DFT results

## YNb (space group Pm-3m)
PBEsol results
ΔE_f: 0.59 eV/atom

## FePt₄Co₃ (space group P-4m2, #115)
PBEsol results
total magnetic moment per atom: 1.14 μB/atom

## Cd₄TeSe₂S (space group P-42m, #111)
Stillinger-Weber (force field) results
shear modulus (VRH average): 29.40 GPa
VRH Young's modulus: 74.26 GPa
C11: 84.05 GPa
C12: 36.56 GPa
C13: 36.20 GPa
C33: 83.90 GPa

## Pt₂Au₂CdGe (space group P-6m2, #187)
MACE-MPA-0 (machine-learned potential) results
cell volume per atom: 17.6 Å³ per atom

## Ta₂NbWRu₄ (space group P4mm, #99)
PET-MAD-S 1.6 (machine-learned potential) results
remark: without LO-TO splitting
highest optical phonon frequency at Γ: 208 cm⁻¹

## Li₂SbBiO₆ (space group R3, #146)
PBEsol results
ΔE_f: -1.53 eV/atom

## Sc₃InN₄ (space group C2/m, #12)
LDA results
electron band mass: 0.48 m0

## CuPt-ordered InAlP2 (space group R3m), -1.5% biaxial strain in the (0001) plane
TPSS results
energy relative to the unstrained structure: 5.408 meV/atom
average in-plane stress (tensile positive): -2.393 GPa

## InGaPSb (space group Pmm2, #25), on the lattice of InGaAsSb
PBEsol results
average nearest-neighbor distance: 2.570 Å
⟨d⟩ from the P site to its 4 NNs: 2.558 Å

## In3Ga5Se6S2 (space group P3m1), +2% biaxial strain in the (0001) plane
PET-OMAD-S+D3(BJ) (machine-learned potential) results
cell volume per atom: 24.6 Å³ per atom

## W₂MoGe₂Si₄ (space group Cm, #8)
r2SCAN+rVV10 results
remark: doubtful: it includes the strain energy of another functional's geometry
ΔE_f: -0.23 eV/atom

## RuNiAl₂ (space group P4/mmm, #123), -0.5% uniaxial strain along [100]
PBE results
calculated energy band gap: 0.00 eV

## BST 50/50 (BaSrTi₂O₆) (space group Imm2, #44), +1.5% biaxial strain in the (001) plane
PBEsol results
distance from Ba to its farthest first-shell neighbor: 2.841 Å
ε_zz (z normal to the (001) plane): -0.778 %

## HfWS₃Se (space group P3m1, #156), on the lattice of HfZrS3Se
LDA results
N(E) within ~0.2 eV of E_F: 0.307 states/eV per atom

## TaWC₂ (space group P4/mmm, #123)
PBE results
C13: 158.7 GPa
C33: 730.1 GPa
C44: 159.5 GPa

## Sc₄AlN₅ (space group I4/mmm, #139)
PBE results
remark: without LO-TO splitting
highest optical phonon frequency at Γ: 743 cm⁻¹

## zinc tin trioxide (ZnSnO₃) (space group C2/m, #12)
PBE results
bulk modulus B: 119 GPa

## MnFe₅ (space group P2/m, #10), -1% biaxial strain in the (010) plane
MEAM (force field) results
energy relative to the unstrained structure: 2.552 meV/atom
average in-plane stress (tensile positive): -3.522 GPa

## GaFe3O6 (space group R3)
HSE06 results
maximum atom-resolved spin moment: 4.161 Bohr magnetons

## Au₂P₃ (space group C2/m, #12), +1.6% uniaxial strain along [010]
PBEsol results
distance from Au to its farthest first-shell neighbor: 2.352 Å
average transverse strain: -0.653 %

## Sn₂Pb₄C₃Ge₃ (space group P3m1, #156)
rev-vdW-DF2 results
cell volume per atom: 23.6 Å³ per atom

## Bi₂RuFeO₆ (space group R3, #146), -2% biaxial strain in the (11-20) plane
PBEsol results
cell length c: 13.02 Å
ρ: 9.362 g cm⁻³
average nearest-neighbor distance: 2.057 Å
distance from bismuth to the closest atom in its first coordination shell: 2.329 Å
distance from Bi to its farthest first-shell neighbor: 2.479 Å
ε_zz (z normal to the (11-20) plane): 2.327 %

## hafnium zirconate (HfZrO₄) (space group Pc, #7), at 12 GPa
PBEsol results
remark: doubtful
electron band mass: 0.90 m0

## ScInGaN3 (space group C2/m), on the lattice of ScInAlN3
LDA results
average nearest-neighbor distance: 2.113 Å
⟨d⟩ from the Ga site to its 6 NNs: 2.169 Å